| compound | symmetry | case | theory | computed band gap [eV] |
|---|---|---|---|---|
| Sn2S3Se | P3m1 | +0.5% biaxial strain in the (0001) plane | PBE+D3(BJ) | 0.65 |